DFT results

| Formula | Symmetry | System | Method | Minimum principal value of the onsite force-constant tensor Φ_ii of the sodium atom [eV/Å²] | on-site force constant of Na along the intermediate principal axis [eV/Å²] | on-site IFC of Na (stiffest axis) [eV/Å²] |
|---|---|---|---|---|---|---|
| bixbyite In2O3 | Ia-3 | Na on In's site, C2-symmetric In site, charge -2 | hybrid DFT (HSE06) | 3.5 | 5.3 | 6.2 |